Simulation summary

With PBE+D3, we obtain for Pb2AgCsBr6 (space group P4/mmm) (remark: doubtful: it includes the strain energy of another functional's geometry) a ΔH_f of -0.99 eV atom⁻¹.